Computed values

Within RPBE//rev-vdW-DF2, the reaction IrF6(g) + 4/5 Si2H6(g) → IrSi(s) + 3/5 SiHF3(g) + 21/5 HF(g) (remark: this method missed its lab check, putting depositions too far uphill) is found to have a reaction energy without zero-point or thermal corrections of -9.50 eV, a free energy of reaction, ΔGr, at 200 °C and a partial pressure of 1 bar for each gas of -11.20 eV, a free energy of reaction, ΔGr, at 300 °C and a partial pressure of 1 bar for each gas of -11.59 eV and a free energy of reaction, ΔGr, at 400 °C and a partial pressure of 1 bar for each gas of -11.98 eV.
the reaction Ni(tmeda)Cl2(g) + Si3H8(g) → NiSi2(s) + tmeda(g) + SiCl2(g) + 4 H2(g) (tmeda: tetramethylethylenediamine) was studied in optB88-vdW//rev-vdW-DF2 (remark: this method missed its lab check, putting depositions too far uphill), where its reaction energy without zero-point or thermal corrections equals -0.73 eV, its free energy of reaction, ΔGr, at 200 °C and a partial pressure of 1 bar for each gas equals -3.34 eV, its free energy of reaction, ΔGr, at 300 °C and a partial pressure of 1 bar for each gas equals -3.81 eV and its free energy of reaction, ΔGr, at 400 °C and a partial pressure of 1 bar for each gas equals -4.29 eV.
Within r2SCAN+rVV10//rev-vdW-DF2, the reaction MoO2(acac)2(g) + CH3CH(CH3)OH(g) → Mo(s) + CH3C(CH3)O(g) + 4 CH3CHO(g) + 2 CO(g) (acac: acetylacetonate) (remark: this method missed its lab check, putting depositions too far uphill) is found to have a reaction energy without zero-point or thermal corrections of 6.71 eV, a free energy of reaction, ΔGr, at 200 °C and a partial pressure of 1 bar for each gas of 2.10 eV, a free energy of reaction, ΔGr, at 300 °C and a partial pressure of 1 bar for each gas of 1.24 eV and a free energy of reaction, ΔGr, at 400 °C and a partial pressure of 1 bar for each gas of 0.39 eV.
the reaction 2 Co(acac)2(g) + 1/2 Si2Cl6(g) + 31/2 H2(g) → Co2Si(s) + 10 C2H4(g) + 3 HCl(g) + 8 H2O(g) (acac: acetylacetonate) was studied in RPBE//rev-vdW-DF2 (remark: this method missed its lab check, putting depositions too far uphill), where its reaction energy without zero-point or thermal corrections equals -1.04 eV, its free energy of reaction, ΔGr, at 200 °C and a partial pressure of 1 bar for each gas equals -3.56 eV, its free energy of reaction, ΔGr, at 300 °C and a partial pressure of 1 bar for each gas equals -4.42 eV and its free energy of reaction, ΔGr, at 400 °C and a partial pressure of 1 bar for each gas equals -5.23 eV.
the reaction Cu(dmap)2(g) → Cu(s) + 3 C(s) + CO2(g) + N2(g) + 6 CH4(g) (dmap: 1-dimethylamino-2-propoxide) was studied in RPBE//rev-vdW-DF2 (remark: this method missed its lab check, putting depositions too far uphill), where its reaction energy without zero-point or thermal corrections equals -5.63 eV, its free energy of reaction, ΔGr, at 200 °C and a partial pressure of 1 bar for each gas equals -11.13 eV, its free energy of reaction, ΔGr, at 300 °C and a partial pressure of 1 bar for each gas equals -12.14 eV and its free energy of reaction, ΔGr, at 400 °C and a partial pressure of 1 bar for each gas equals -13.15 eV.
the reaction Co(acac)3(g) + 13/2 SiH2Cl2(g) → CoSi2(s) + 9/2 SiCl2(g) + 9/2 C2H2(g) + 6 CO(g) + 21/2 H2(g) + 4 HCl(g) (acac: acetylacetonate) was studied in optB88-vdW//rev-vdW-DF2 (remark: this method missed its lab check, putting depositions too far uphill), where its reaction energy without zero-point or thermal corrections equals 28.51 eV, its free energy of reaction, ΔGr, at 200 °C and a partial pressure of 1 bar for each gas equals 10.81 eV, its free energy of reaction, ΔGr, at 300 °C and a partial pressure of 1 bar for each gas equals 7.67 eV and its free energy of reaction, ΔGr, at 400 °C and a partial pressure of 1 bar for each gas equals 4.52 eV.
Within r2SCAN+rVV10//rev-vdW-DF2, Co(CO)4(g) → Co(s) + 4 CO(g) (remark: this method missed its lab check, putting depositions too far uphill) is found to have a reaction energy without zero-point or thermal corrections of 2.46 eV, a free energy of reaction, ΔGr, at 200 °C and a partial pressure of 1 bar for each gas of 0.37 eV, a free energy of reaction, ΔGr, at 300 °C and a partial pressure of 1 bar for each gas of -0.02 eV and a free energy of reaction, ΔGr, at 400 °C and a partial pressure of 1 bar for each gas of -0.41 eV.
the reaction Ru(CH3)Cp(CO)2(g) + 3 N2H4(g) → Ru(s) + 6 HCN(g) + 2 CO(g) + 7 H2(g) was studied in r2SCAN+rVV10//rev-vdW-DF2 (remark: this method missed its lab check, putting depositions too far uphill), where its reaction energy without zero-point or thermal corrections equals 9.71 eV, its free energy of reaction, ΔGr, at 200 °C and a partial pressure of 1 bar for each gas equals 0.39 eV, its free energy of reaction, ΔGr, at 300 °C and a partial pressure of 1 bar for each gas equals -1.13 eV and its free energy of reaction, ΔGr, at 400 °C and a partial pressure of 1 bar for each gas equals -2.68 eV.
the reaction Ni(iPr-dad)2(g) + SiH4(g) → NiSi(s) + 10/3 CH3CHCH2(g) + 2 CH3CN(g) + 2 HCN(g) + 4 H2(g) (iPr-dad: 1,4-diisopropyl-1,4-diazabutadiene) was studied in RPBE//rev-vdW-DF2 (remark: this method missed its lab check, putting depositions too far uphill), where its reaction energy without zero-point or thermal corrections equals 3.07 eV, its free energy of reaction, ΔGr, at 200 °C and a partial pressure of 1 bar for each gas equals -5.16 eV, its free energy of reaction, ΔGr, at 300 °C and a partial pressure of 1 bar for each gas equals -6.65 eV and its free energy of reaction, ΔGr, at 400 °C and a partial pressure of 1 bar for each gas equals -8.14 eV.
Within RPBE//rev-vdW-DF2, the reaction Ir(CH2CHCHCH2)Cp(g) + 3 CH3OH(g) → Ir(s) + 9/2 C2H2(g) + 3 CO(g) + 7 H2(g) (remark: this method missed its lab check, putting depositions too far uphill) is found to have a reaction energy without zero-point or thermal corrections of 12.49 eV, a free energy of reaction, ΔGr, at 200 °C and a partial pressure of 1 bar for each gas of 3.56 eV, a free energy of reaction, ΔGr, at 300 °C and a partial pressure of 1 bar for each gas of 2.10 eV and a free energy of reaction, ΔGr, at 400 °C and a partial pressure of 1 bar for each gas of 0.61 eV.
the reaction 3/2 [RhCl3]2(g) + 7 SiH4(g) → Rh3Si4(s) + 3 SiHCl3(g) + 25/2 H2(g) was studied in r2SCAN+rVV10//rev-vdW-DF2 (remark: this method missed its lab check, putting depositions too far uphill), where its reaction energy without zero-point or thermal corrections equals -18.38 eV, its free energy of reaction, ΔGr, at 200 °C and a partial pressure of 1 bar for each gas equals -21.82 eV, its free energy of reaction, ΔGr, at 300 °C and a partial pressure of 1 bar for each gas equals -22.45 eV and its free energy of reaction, ΔGr, at 400 °C and a partial pressure of 1 bar for each gas equals -23.12 eV.
the reaction Rh(acac)3(g) + 3/2 BH3(g) → Rh(s) + 3/2 BH2OC(CH3)(CHC(CH3)(O))(g) + 3/2 Hacac(g) (Hacac: acetylacetone (enol), acac: acetylacetonate) was studied in rev-vdW-DF2 (remark: this method missed its lab check, putting depositions too far uphill), where its reaction energy without zero-point or thermal corrections equals -3.44 eV, its free energy of reaction, ΔGr, at 200 °C and a partial pressure of 1 bar for each gas equals -3.91 eV, its free energy of reaction, ΔGr, at 300 °C and a partial pressure of 1 bar for each gas equals -4.03 eV and its free energy of reaction, ΔGr, at 400 °C and a partial pressure of 1 bar for each gas equals -4.14 eV.
the reaction Ru(Me-amd)2(CO)2(g) + 3 [Al(N(CH3)2)3]2(g) → RuAl6(s) + 2 CH3CHNCH3(g) + 9 HN(CH3)2(g) + 9 CH3NCH2(g) + CH2NH(g) + HCN(g) + 2 CO(g) (Me-amd: N,N'-dimethylacetamidinate) was studied in r2SCAN+rVV10//rev-vdW-DF2 (remark: this method missed its lab check, putting depositions too far uphill), where its reaction energy without zero-point or thermal corrections equals 25.36 eV, its free energy of reaction, ΔGr, at 200 °C and a partial pressure of 1 bar for each gas equals 7.97 eV, its free energy of reaction, ΔGr, at 300 °C and a partial pressure of 1 bar for each gas equals 4.66 eV and its free energy of reaction, ΔGr, at 400 °C and a partial pressure of 1 bar for each gas equals 1.38 eV.
Within optB88-vdW//rev-vdW-DF2, the reaction TaF5(g) + 5/3 (CH3)3CNH2(g) → TaN(s) + 5/3 CH3C(CH2)CH3(g) + 1/3 N2(g) + 5 HF(g) (remark: this method missed its lab check, putting depositions too far uphill) is found to have a reaction energy without zero-point or thermal corrections of 5.46 eV, a free energy of reaction, ΔGr, at 200 °C and a partial pressure of 1 bar for each gas of 2.30 eV, a free energy of reaction, ΔGr, at 300 °C and a partial pressure of 1 bar for each gas of 1.71 eV and a free energy of reaction, ΔGr, at 400 °C and a partial pressure of 1 bar for each gas of 1.12 eV.
the reaction RhCp(CO)2(g) + 2 Al(C2H5)3(g) → RhAl(s) + AlCp(g) + 6 C2H4(g) + 2 CO(g) + 3 H2(g) was studied in RPBE//rev-vdW-DF2 (remark: this method missed its lab check, putting depositions too far uphill), where its reaction energy without zero-point or thermal corrections equals 4.58 eV, its free energy of reaction, ΔGr, at 200 °C and a partial pressure of 1 bar for each gas equals -1.96 eV, its free energy of reaction, ΔGr, at 300 °C and a partial pressure of 1 bar for each gas equals -3.12 eV and its free energy of reaction, ΔGr, at 400 °C and a partial pressure of 1 bar for each gas equals -4.26 eV.
the reaction 13/3 Al(C2H5)3(g) + TiBr4(g) → Al3Ti(s) + 4/3 AlBr3(g) + 13 C2H4(g) + 13/2 H2(g) was studied in RPBE//rev-vdW-DF2 (remark: this method missed its lab check, putting depositions too far uphill), where its reaction energy without zero-point or thermal corrections equals 9.35 eV, its free energy of reaction, ΔGr, at 200 °C and a partial pressure of 1 bar for each gas equals -1.87 eV, its free energy of reaction, ΔGr, at 300 °C and a partial pressure of 1 bar for each gas equals -3.83 eV and its free energy of reaction, ΔGr, at 400 °C and a partial pressure of 1 bar for each gas equals -5.76 eV.
the overall reaction TiI4(g) + (4/3) Si3H8(g) = TiSi2(s) + 2 SiI2(g) + (16/3) H2(g) was studied in rev-vdW-DF2 (remark: this method missed its lab check, putting depositions too far uphill), where its reaction energy without zero-point or thermal corrections equals 2.02 eV, its free energy of reaction, ΔGr, at 200 °C and a partial pressure of 1 bar for each gas equals -0.93 eV, its free energy of reaction, ΔGr, at 300 °C and a partial pressure of 1 bar for each gas equals -1.48 eV and its free energy of reaction, ΔGr, at 400 °C and a partial pressure of 1 bar for each gas equals -2.03 eV.
the reaction 3 Cu(P(CH3)3)Cp(g) + 4 Al(C2H5)3(g) → Cu3Al(s) + 3 AlCp(g) + 3 P(CH3)3(g) + 12 C2H4(g) + 6 H2(g) was studied in RPBE//rev-vdW-DF2 (remark: this method missed its lab check, putting depositions too far uphill), where its reaction energy without zero-point or thermal corrections equals 9.59 eV, its free energy of reaction, ΔGr, at 200 °C and a partial pressure of 1 bar for each gas equals -2.67 eV, its free energy of reaction, ΔGr, at 300 °C and a partial pressure of 1 bar for each gas equals -4.82 eV and its free energy of reaction, ΔGr, at 400 °C and a partial pressure of 1 bar for each gas equals -6.95 eV.
the reaction Ir(EtCp)(cod)(g) + AlH(CH3)2(g) → IrAl(s) + 17/7 cyclo[C(CCH2)CHCHCHCH](g) + 47/7 H2(g) (cod: 1,5-cyclooctadiene) was studied in optB88-vdW//rev-vdW-DF2 (remark: this method missed its lab check, putting depositions too far uphill), where its reaction energy without zero-point or thermal corrections equals 5.62 eV, its free energy of reaction, ΔGr, at 200 °C and a partial pressure of 1 bar for each gas equals -0.30 eV, its free energy of reaction, ΔGr, at 300 °C and a partial pressure of 1 bar for each gas equals -1.26 eV and its free energy of reaction, ΔGr, at 400 °C and a partial pressure of 1 bar for each gas equals -2.23 eV.
Within RPBE//rev-vdW-DF2, the reaction 22 Mo(s) + MoO2(acac)2(g) → 10 Mo2C(s) + 3 MoO2(s) + 7 H2(g) (acac: acetylacetonate) (remark: this method missed its lab check, putting depositions too far uphill) is found to have a reaction energy without zero-point or thermal corrections of -4.79 eV, a free energy of reaction, ΔGr, at 200 °C and a partial pressure of 1 bar for each gas of -9.15 eV, a free energy of reaction, ΔGr, at 300 °C and a partial pressure of 1 bar for each gas of -9.66 eV and a free energy of reaction, ΔGr, at 400 °C and a partial pressure of 1 bar for each gas of -10.22 eV.
the reaction Ru(acac)3(g) + SiH3N(CH3)2(g) → RuSi(s) + 6/5 CH2CCCCH2(g) + CH3NCH2(g) + 3 CH3CHO(g) + 3 CO(g) + 41/10 H2(g) (acac: acetylacetonate) was studied in rev-vdW-DF2 (remark: this method missed its lab check, putting depositions too far uphill), where its reaction energy without zero-point or thermal corrections equals 9.91 eV, its free energy of reaction, ΔGr, at 200 °C and a partial pressure of 1 bar for each gas equals 1.06 eV, its free energy of reaction, ΔGr, at 300 °C and a partial pressure of 1 bar for each gas equals -0.51 eV and its free energy of reaction, ΔGr, at 400 °C and a partial pressure of 1 bar for each gas equals -2.08 eV.
Within RPBE//rev-vdW-DF2, the reaction 3 MoCl4(g) + 1/2 Si2Cl6(g) + 15/2 H2(g) → Mo3Si(s) + 15 HCl(g) (remark: this method missed its lab check, putting depositions too far uphill) is found to have a reaction energy without zero-point or thermal corrections of 2.84 eV, a free energy of reaction, ΔGr, at 200 °C and a partial pressure of 1 bar for each gas of 0.41 eV, a free energy of reaction, ΔGr, at 300 °C and a partial pressure of 1 bar for each gas of -0.10 eV and a free energy of reaction, ΔGr, at 400 °C and a partial pressure of 1 bar for each gas of -0.61 eV.
the reaction 3 CoSi(s) + Si3H8(g) → 3 CoSi2(s) + 4 H2(g) was studied in RPBE//rev-vdW-DF2 (remark: not checked against measurements), where its reaction energy without zero-point or thermal corrections equals -0.65 eV, its free energy of reaction, ΔGr, at 200 °C and a partial pressure of 1 bar for each gas equals -2.11 eV, its free energy of reaction, ΔGr, at 300 °C and a partial pressure of 1 bar for each gas equals -2.38 eV and its free energy of reaction, ΔGr, at 400 °C and a partial pressure of 1 bar for each gas equals -2.65 eV.
Within rev-vdW-DF2, the reaction 2 Ru(chd)(CO)3(g) + 3/2 Si2H6(g) → Ru2Si3(s) + 2 C6H6(g) + 6 CO(g) + 13/2 H2(g) (chd: 1,3-cyclohexadiene) (remark: this method missed its lab check, putting depositions too far uphill) is found to have a reaction energy without zero-point or thermal corrections of 1.44 eV, a free energy of reaction, ΔGr, at 200 °C and a partial pressure of 1 bar for each gas of -6.11 eV, a free energy of reaction, ΔGr, at 300 °C and a partial pressure of 1 bar for each gas of -7.48 eV and a free energy of reaction, ΔGr, at 400 °C and a partial pressure of 1 bar for each gas of -8.86 eV.